Calculated properties

Zn$_7$MgSe$_8$ (space group F$\bar{4}$3m), Al substitutional on Zn (AlZn), an ordered alloy, on the 24g site with 4 Se neighbours at a mean 2.46 Å / r2SCAN / shortest Al–Se bond length, q = +1 2.40 Å / magnitude of the Al displacement from its lattice site for defect charge +1 0.01 Å
amorphous In-Ga-Zn oxide (In:Ga:Zn = 1:1:2), O atom (bonded to 1 Ga and 2 Zn; 2.88 Å from the defect) at an O vacancy holding two H (charge +2; as one H on metal and a hydroxyl; the missing O was bonded to 2 In and 2 Zn; nearest metals Zn at 1.9 Å, In at 2.2 Å, In at 2.5 Å, Zn at 2.6 Å and Ga at 3.3 Å) / HSE06 on r2SCAN geometries (remark: such values missed their lab check; a learned potential made the glass) / C_Q(¹⁷O) 4.53 MHz
amorphous In-Zn oxide (In:Zn = 1:1), In atom (bonded to 4 O; to 5 O without the defect; 2.35 Å from the defect) at an O vacancy (charge +2; the missing O was bonded to 3 In and 1 Zn; nearest metals In at 2.0 Å, Zn at 2.2 Å, In at 2.4 Å, In at 2.5 Å and In at 3.5 Å) / r2SCAN (remark: such values missed their lab check, which had only other elements; a learned potential made the glass) / ¹¹⁵In quadrupolar coupling constant C_Q -151 MHz / η (EFG) 0.74
polar orthorhombic (Pca21) Hf0.5Zr0.5O2 with La on 3.12% of the cation sites and P on 3.12% of the cation sites, stress-free, one quasi-random Hf15Zr15LaPO64 cell / HSE06 (remark: not checked against measurements) / direction-averaged optical permittivity 4.47
near-interface O vacancy in Al$_2$O$_3$/In$_{0.5}$Ga$_{0.5}$As(110), 0.3 Å into the amorphous Al2O3 from interface 1, the upper (110) face of In0.5Ga0.5As against Al2O3, at a site bonded to 2 Al + 1 Ga / HSE06 (remark: one site in one model; the carrier is trapped on other atoms nearby) / net spin moment, q = +1 1 μ_B / shortest distance between neighbouring atoms across the vacancy, Al-Ga, charge state +1 2.55 Å / peak single-atom spin from Hirshfeld population analysis, on As, in the +1 charge state 0.68 μ_B
an O vacancy with added S near the interface of amorphous SiO2 on amorphous InGaZnO4, 1.3 Å into the amorphous InGaZnO4 from interface 1 / HSE06 (remark: one site in one model; the passivant doesn't stay bonded at the defect; its depth differs with its charge) / net spin moment, q = +6 0.00 μ_B / distance from the S atom to its nearest bonded neighbor, O, in the +6 charge state 1.507 Å / net atomic charge on the S atom from IAO population analysis, charge state +6 1.77 e
aqueous cleavage of the Si-C bond of SiF3-CH=CH2 (a cluster model of a low-k film, as made or after a plasma) by HF, 3 further explicit waters, etchant at 1 mol/L, associative path / ωB97M-V/C-PCM//B3LYP-D4 (remark: this method missed its lab check; in ωB97M-V/SMD it lies below a neighboring minimum, so is no barrier from that side) / ΔG$_{TS1}$ referenced to the separate reactants (Si–F bond making and H transfer, T = 25 °C) 40.5 kJ/mol
rutile SnO$_2$ (space group P4$_2$/mnm), Nb–Zn defect pair (NbSn–ZnSn), charge +1, spin 1, about C1 symmetry, nucleus: Sn with 6 O at 2.01 to 2.17 Å, 2.17 Å from the atom with the most spin, mean of 2 alike / DD-PBE0 on HSE06 geometries / atomic spin population (Voronoi partitioning) -0.006 electrons
monoclinic (P21/c) ZrO2 with Mg on 3.12% of the cation sites, compensating vacancies on 1.56% of the O sites and uncompensated vacancies on 1.56% of the O sites, stress-free, one quasi-random Zr31MgO62 cell / LDA (remark: not checked against measurements) / mean strain-clamped static permittivity, electronic plus ionic 19.1 / direction-averaged optical permittivity 5.41 / minimum principal static dielectric constant (clamped, constant strain) 15.9 / middle principal static relative permittivity at fixed strain 19.9 / largest principal static relative permittivity ε^S 21.3
non-crystalline In–Ga–Zn oxide with [In]:[Ga]:[Zn] = 4:1:1, Ga atom (bonded to 5 O; 3.94 Å from the defect) at an O vacancy holding one H (charge +1; as H on metal; the missing O was bonded to 2 In and 1 Ga; nearest metals Ga at 1.7 Å, In at 2.4 Å, In at 2.6 Å, In at 3.3 Å and In at 3.6 Å) / r2SCAN (remark: such values missed their lab check; a learned potential made the glass) / ⁷¹Ga NMR quadrupolar coupling parameter C_Q -11.1 MHz / η (EFG) 0.69
α-cristobalite SiO$_2$(101) surface with 4.9 single silanol groups/nm², reaction O-WF5* + AcOH → O-WF4(OAc)* + HF (co-reactant's ligand exchange; following O-H* + WF6 → O-WF5* + HF; the grafted W is bonded to one O of the surface), 1.63 nm² cell / r2SCAN+rVV10 (remark: this method missed its lab check on barriers; a lower path may exist) / energy barrier relative to the adsorbed reactants 1.04 eV / ΔE$_{TS}$ (vs. separated reactants) 0.07 eV / reverse activation energy relative to the adsorbed products 0.46 eV / overall kinetic barrier (largest E$_{later}$ − E$_{earlier}$ over all pairs of states, counting desorption) 1.19 eV
a-InGaO (In:Ga = 3:1), H atom (of a hydroxyl; nearest O at 1.017 and 1.50 Å; its O has In at 2.20 Å (which has 5 O), In at 2.24 Å (6 O), In at 2.27 Å (6 O)) at an O vacancy holding two H (charge +2; as one H on metal and a hydroxyl; the missing O was bonded to 4 In; nearest metals In at 2.2 Å, In at 2.2 Å, In at 2.2 Å, In at 2.7 Å and In at 3.8 Å) / HSE06 on r2SCAN geometries (remark: such values missed their lab check, which had only other elements; a learned potential made the glass) / NQCC C_Q for ²H 0.152 MHz / η (EFG) 0.13